We ran r2SCAN meta-GGA on Rb2KNaO2 (Ibam) and found that its atomic volume is 20.2 Å3/atom.
We ran r2SCAN meta-GGA on Mg6GaGe2 (Immm) and found that its absorption cross section per particle volume (C_abs/V) for a small sphere immersed in water, 400 to 700 nm is 3.6 μm²/μm³ and its absorption cross section per particle volume (C_abs/V) for a small sphere immersed in water, 700 to 1350 nm is 8.3 μm²/μm³.
When SrNbGe3 (P63/mmc) is calculated with r2SCAN meta-GGA, the D(EF) is 0.26 per eV per atom.
We ran r2SCAN meta-GGA on Sc3Co4Al (Pmmm) and found that its D(EF) is 0.30 per eV per atom.